First-principles data

We ran ωB97X-D3(BJ) on the initial complex of Nb(CH3)3Cl2 with BH3 on the gas-phase ligand-exchange pathway to NbH(CH3)3Cl + BH2Cl (spin multiplicity 1) and found that its Nb-Cl distance (bond that the reaction breaks) is 2.29 Å, its Nb-Cl Mayer bond order (bond that the reaction breaks) is 1.11, its B-H distance (bond that the reaction breaks) is 1.29 Å, its B-H Mayer bond order (bond that the reaction breaks) is 0.58, its Nb-H distance (bond that the reaction forms) is 1.93 Å and its Nb-H Mayer bond order (bond that the reaction forms) is 0.35. We ran ωB97X-D3(BJ) on the post-reactive complex for NbCl5 + AlI3 → NbCl4I + AlClI2 (ligand exchange, gas phase) (spin multiplicity 1) and found that its Nb-Cl distance (bond that the reaction breaks) is 2.59 Å, its Nb-Cl Mayer bond order (bond that the reaction breaks) is 0.57, its Al-I distance (bond that the reaction breaks) is 4.02 Å, its Al-I Mayer bond order (bond that the reaction breaks) is 0.00, its Nb-I distance (bond that the reaction forms) is 2.62 Å and its Nb-I Mayer bond order (bond that the reaction forms) is 1.40. When the exchange reaction NbBr5(g) + Al(CH3)2Cl(g) → NbBr4Cl(g) + Al(CH3)2Br(g) is calculated with ωB97X-D3(BJ), the Nb-Cl distance (new bond in the first product) is 2.30 Å, the Nb-Cl Mayer bond order (new bond in the first product) is 1.14, the Hirshfeld charge on the Nb in the first product is 0.63 e, the Al-Br distance (new bond in the second product) is 2.27 Å, the Al-Br Mayer bond order (new bond in the second product) is 1.12 and the Hirshfeld charge on the Al in the second product is 0.55 e. When an intermediate in the gas-phase exchange of ligands between Nb(CH3)3Cl2 and BH3 to give NbH(CH3)3Cl and BH2Cl (singlet, with both the reactant and the product bonds) is calculated with ωB97X-D3(BJ), the Nb-Cl distance (bond that the reaction breaks) is 2.69 Å, the Nb-Cl Mayer bond order (bond that the reaction breaks) is 0.39, the B-H distance (bond that the reaction breaks) is 1.26 Å, the B-H Mayer bond order (bond that the reaction breaks) is 0.68, the Nb-H distance (bond that the reaction forms) is 2.01 Å and the Nb-H Mayer bond order (bond that the reaction forms) is 0.27. When the transition state for the gas-phase ligand-exchange reaction NbCl5 + Al(C2H5)3 → Nb(C2H5)Cl4 + Al(C2H5)2Cl (singlet pathway, elementary step 2 of 2) is calculated with ωB97X-D3(BJ), the Nb-Cl distance (bond that the reaction breaks) is 2.71 Å, the Nb-Cl Mayer bond order (bond that the reaction breaks) is 0.45, the Al-C distance (bond that the reaction breaks) is 2.65 Å, the Al-C Mayer bond order (bond that the reaction breaks) is 0.09, the Nb-C distance (bond that the reaction forms) is 2.22 Å and the Nb-C Mayer bond order (bond that the reaction forms) is 0.96.